CH3C(CH)(O)O* + O* → CH3C(C)(O)O* + OH* step on the (100) surface of Ir
functional: optB88-vdW//rev-vdW-DF2
remark: the same calculation in rev-vdW-DF2 missed its lab check
activation energy E_a (reference: reactants adsorbed separately): 0.81 eV

ALD surface step RhCl(PF3)2* + Si* → Rh(PF3)2* + SiCl* on Rh(211) with 4.5 nm⁻² of preadsorbed Si, 1.78 nm² cell
functional: rev-vdW-DF2
remark: this method missed its lab check on clean surfaces' barriers; a bond is so stretched that an adsorbate may be little more than its pieces; it may split as it lands
activation energy E_a (reference: reactants adsorbed separately): 0.77 eV